Computed values

Q: What does PW91 give for tetragonal zinc iron oxide ZnFeO2 (space group P4/mmm)?
A: The net spin moment is 1.00 μB/atom.